Computed values

According to DFT (LDA), Cs2Ga2SO3 (R-3m) has a me* of 0.23 mₑ.